tetragonal K2NiCl4 (No. 139) by DFT-PBEsol => DOS within ~0.2 eV of E_F 0.246 states/eV per atom, spin polarisation near the Fermi level 8.77 %, highest spin moment of any atom 0.169 μ_B
CaRhBi2 (P4/nmm) by SCAN+rVV10 => DOS within ~0.2 eV of E_F 0.679 states/eV per atom
monoclinic Zr2VS4Te2 (No. 8), freestanding sheet, 1 layer thick by HSE06+D3(BJ) => DOS within ~0.2 eV of E_F 0.125 states/eV per atom, spin polarisation near the Fermi level 33.93 %, highest spin moment of any atom 1.735 μ_B
SrGe, thin (001)-oriented layer, approximately 10 Å thick by DFT-r2SCAN (remark: doubtful) => DOS within ~0.2 eV of E_F 0.282 states/eV per atom
monoclinic Ti2Te3 (100) (No. 12), 18.0 Å thick film by rMS-RPBEl => DOS within ~0.2 eV of E_F 0.682 states/eV per atom
tetragonal Ti4FeNi (110) (No. 123), 8.4 Å thick film by r2SCAN+rVV10 => DOS within ~0.2 eV of E_F 1.068 states/eV per atom
tetragonal ScZr4Cu (No. 123) by rMS-RPBEl => DOS within ~0.2 eV of E_F 1.205 states/eV per atom
triclinic Ni8SnAs2 (100) (No. 2), 8.2 Å thick film by DFT-r2SCAN => DOS within ~0.2 eV of E_F 0.781 states/eV per atom
tetragonal YbAu2Si2 (100) (No. 139), 6.4 Å thick film by SG4 (remark: doubtful) => DOS within ~0.2 eV of E_F 0.428 states/eV per atom
MgPd2Cu, (110) film, about 11 Å thick, with Al for the outermost Cu by DFT-HSE06 => DOS within ~0.2 eV of E_F 0.284 states/eV per atom
tetragonal In3Ga2Te5 (110) (No. 139), 12.1 Å thick film by DFT-PBEsol (remark: doubtful: the k-mesh, or the interpolation on it, may be too coarse) => DOS within ~0.2 eV of E_F 0.400 states/eV per atom
Ti4TaMn (C2/m), (010) surface, 8.9 Å film by DFT-r2SCAN => DOS within ~0.2 eV of E_F 1.115 states/eV per atom
CsCl-type YbIr (110), 11.6 Å thick film by DFT-PBEsol (remark: doubtful) => DOS within ~0.2 eV of E_F 4.205 states/eV per atom
tetragonal YIr4Ge6 (001) (No. 121), 8.9 Å thick film by DFT-HSE06 => DOS within ~0.2 eV of E_F 0.236 states/eV per atom
tetragonal MoRhPt (110) (No. 107), 9.7 Å thick film by DFT-HSE06 => DOS within ~0.2 eV of E_F 0.823 states/eV per atom
orthorhombic YbPtGe (001) (No. 62), 11.2 Å thick film by DFT-r2SCAN (remark: doubtful) => DOS within ~0.2 eV of E_F 2.237 states/eV per atom
TiW2 (I4/mmm), (001) surface, 4.7 Å film by WC => DOS within ~0.2 eV of E_F 0.992 states/eV per atom
orthorhombic Hf2Ga2Al (100) (No. 43), 9.3 Å thick film by DFT-PBEsol => DOS within ~0.2 eV of E_F 0.652 states/eV per atom
hexagonal Co2AsTe2 (No. 194), freestanding sheet, number of layers: 4 by vdW-DF3-opt2 => DOS within ~0.2 eV of E_F 0.538 states/eV per atom
tetragonal Mo2RhNi (No. 139) by r2SCAN+rVV10 => DOS within ~0.2 eV of E_F 0.891 states/eV per atom, Fermi velocity averaged over the Fermi surface 3.663 10⁵ m/s
tetragonal MgTi2Mo (110) (No. 123), 6.8 Å thick film by DFT-PBEsol => DOS within ~0.2 eV of E_F 1.268 states/eV per atom
monoclinic CrTi2Te4 (110) (No. 12), 7.2 Å thick film by DFT-PBEsol => DOS within ~0.2 eV of E_F 0.685 states/eV per atom, spin polarisation near the Fermi level -14.99 %, highest spin moment of any atom 3.350 μ_B
tetragonal HfTi4C5 (110) (No. 87), 9.8 Å thick film by DFT-HSE06 => DOS within ~0.2 eV of E_F 0.097 states/eV per atom
tetragonal YHfNi (No. 129) by HSE12 => DOS within ~0.2 eV of E_F 0.730 states/eV per atom